DFT results

At the r2SCAN meta-GGA level, the (113) surface of MnFe3Al4 in P4/mmm shows a surface formation energy of 2.05 J m⁻².